{"compound": "AlN(10-10), with one OH on each top Al and one H on each top N", "system": "surface Al atom (bonded to 4 N; 2.6 Å below the surface's top heavy atom; one of 6 alike)", "method": "r2SCAN ΔSCF on r2SCAN+rVV10 geometries", "remark": "its lab check passed, but had no case like this; the surface is metastable, as it has a lower form", "Al 2p3/2 core-level shift with respect to the substrate line [eV]": 0.19, "initial-state Al 2p3/2 chemical shift referenced to the substrate signal [eV]": -0.04, "Al 2p3/2 core-level shift from the substrate line (final-state part only) [eV]": 0.23}
{"compound": "am-Al2O3 with a surface F concentration of 7.2 at./nm²", "system": "surface Al atom (bonded to 4 O and F, and to O of the adsorbate; 1.7 Å below the adsorbate-free surface's top heavy atom) beside intact adsorbed HCOOH, adsorbed at a surface density of 0.90 × 10¹⁴ per cm²", "method": "PBEsol ΔSCF on r2SCAN+rVV10 geometries", "remark": "its lab check passed, but had no case like this; one small patch, and a learned potential made the glass; the surface is metastable, as it has a lower form", "Al 2p3/2 core-level shift with respect to the substrate line [eV]": 0.70}
{"compound": "bare RuAl(110) surface", "system": "surface Al atom (bonded to 6 Ru and 2 Al, and to F of the adsorbate; 0.1 Å above the adsorbate-free surface's top heavy atom; one of 2 alike) beside intact adsorbed WF6, adsorbed at a surface density of 1.00 × 10¹⁴ per cm²", "method": "RPBE ΔSCF on r2SCAN+rVV10 geometries", "remark": "its lab check passed, but had no case like this; partly dissociated, with a bond stretched by over 18%; at best metastable, as a reacted form is lower", "Al 2p3/2 core-level shift with respect to the substrate line [eV]": 0.78}
{"compound": "bare NiAl(110) surface", "system": "Al atom (bonded to C and 2 Cl, and to Ni of the surface) of intact adsorbed AlMeCl2, adsorbed at a surface density of 1.08 × 10¹⁴ per cm²", "method": "r2SCAN ΔSCF on r2SCAN+rVV10 geometries", "remark": "its lab check passed, but had no case like this", "Al 2p3/2 core-level shift with respect to the substrate line [eV]": 0.88, "initial-state Al 2p3/2 chemical shift referenced to the substrate signal [eV]": 0.38, "Al 2p3/2 core-level shift from the substrate line (final-state part only) [eV]": 0.50}